First-principles data

diamond cubic Si (Fd-3m), interstitial Fe next to interstitial H, charge +1, spin 1, about Cs symmetry | DD-PBE0 on HSE06 geometries | integrated spin density summed over all Fe sites: 2.04 electrons | integrated spin density summed over all H sites: -0.04 electrons | integrated spin density summed over all Si sites: 0.00 electrons